Computed values

Within transition-state theory on optB88-vdW//r²SCAN+rVV10 (no better than guessing on published processes), the initial uptake of bis(ethylcyclopentadienyl)ruthenium after the inhibitor dichlorodimethylsilane (100 Pa; a full layer wherever it stays) on uncovered TiN(100) vs. amorphous Si3N4 functionalized with NH2 at 4.3/nm² and NH at 4.3/nm² (precursor partial pressure 10 Pa) (remark: r2SCAN+rVV10 missed its lab check on sticking probabilities; first steps on ideal surfaces, not a film's selectivity; one patch of a glass that a learned potential made; the limits are for a further step that takes 1 s or no time; the slab has a lower form; this approach missed its lab check on selectivity; uptake on Si3N4 may be too high; uptake on TiN(100) may be too high) is found to have a lower-bound log₁₀ uptake-rate ratio, TiN(100)/Si3N4, at 250 °C of 28.1, a lower-bound log₁₀ uptake-rate ratio, TiN(100)/Si3N4, at 350 °C of 23.7, an upper estimate of the log10 relative uptake rate, TiN (100) versus Si3N4, at 250 °C of 30.5 and an upper estimate of the log10 relative uptake rate, TiN (100) versus Si3N4, at 350 °C of 25.7.